Calculated properties

Calculations on a single vacancy paired with a fluorine interstitial defect in diamond-cubic Ge (at the measured lattice, charge 0, spin 1/2, about Cs symmetry, nucleus: Ge with 4 Ge at 2.44 to 2.47 Å, 6.08 Å from the atom with the most spin, mean of 2 alike) with PBEsol on HSE06 geometries (remark: sensitive to the k-mesh; the isotropic part lacks core polarization) yield a ⁷³Ge Fermi contact hyperfine interaction of -17.7 MHz and a b(⁷³Ge) (hyperfine tensor with A∥ = a + 2b) of -0.62 MHz.